DFT results

| compound | space group | theory | remark | Sc4InN5–Ga4InN5 mixing energy (Immm endmembers as reference) [meV per atom] |
|---|---|---|---|---|
| Sc3GaInN5 | Imm2 | HSE06 hybrid DFT | doubtful: the cell and its end members may not have kept one structure | 26.01 |